When a tungsten atom occupying an aluminum lattice site in 2H-AlN (charge +1, spin 1, about C3v symmetry, nucleus: N with 3 Al at 1.90 to 1.92 Å and 1 W at 1.97 Å, 1.97 Å from the atom with the most spin, mean of 3 alike) is calculated with PBEsol on HSE06 geometries, the isotropic ¹⁴N hfcc is -1.52 MHz, the ¹⁴N dipolar HFCC A_dip (A∥ = A_iso + 2A_dip) is 1.51 MHz, the ¹⁴N nuclear quadrupole coupling constant is -0.44 MHz and the integrated spin magnetization in the atom's Voronoi volume is 0.095 electrons.

We ran HSE06 hybrid DFT on the complex formed by a zinc atom occupying a gallium lattice site and the fluorine interstitial in wurtzite GaN (charge -1, spin 1/2, about Cs symmetry, nucleus: N with 4 Ga at 1.94 to 1.96 Å, 2.76 Å from the atom with the most spin) and found that its isotropic ¹⁴N hfcc is 13.2 MHz, its ¹⁴N dipolar HFCC A_dip (A∥ = A_iso + 2A_dip) is 3.96 MHz, its ¹⁴N nuclear quadrupole coupling constant is 0.21 MHz, its asymmetry of the EFG tensor is 0.21, its integrated spin magnetization in the atom's Voronoi volume is 0.072 electrons and its net s-electron spin within the atom's projector augmented-wave sphere is 0.005 electrons.

When the complex formed by a hafnium atom occupying a silicon lattice site and a vacancy on the nitrogen sublattice in β-Si3N4 in P63/m (charge 0, spin 1/2, on the N site with 3 Si at a mean 1.73 Å, about Cs symmetry, nucleus: N with 2 Si at 1.71 Å and 1 Hf at 2.07 Å, 2.07 Å from the atom with the most spin) is calculated with DD-PBE0 on HSE06 geometries, the isotropic ¹⁴N hfcc is 0.88 MHz, the ¹⁴N dipolar HFCC A_dip (A∥ = A_iso + 2A_dip) is 2.42 MHz and the integrated spin magnetization in the atom's Voronoi volume is 0.052 electrons.

We ran DD-PBE0 on HSE06 geometries on Zn on B's site in BN in F-43m (charge 0, spin 1/2, about C3v symmetry, nucleus: N with 4 B at 1.55 to 1.57 Å, 5.36 Å from the atom with the most spin, mean of 3 alike) and found that its isotropic ¹⁴N hfcc is 1.27 MHz, its ¹⁴N dipolar HFCC A_dip (A∥ = A_iso + 2A_dip) is 0.82 MHz, its ¹⁴N nuclear quadrupole coupling constant is -0.27 MHz and its integrated spin magnetization in the atom's Voronoi volume is 0.012 electrons.